Computed values

Task: estimate the HSE result for a V_O–N complex near the interface of SiO₂ with Si(001), model 2 (0.8 Å on the silicon side of interface no. 1) (remark: one site in one model; includes a wider rearrangement of the stack; its depth differs with its charge; this method missed its lab check).
Answer: (+1/0) charge transition level above the Si VBM 0.56 eV